Q: What does DFT (r2SCAN) give for MgIn2 in I4/mmm?
A: The magnetic moment is 0.00 μB/atom.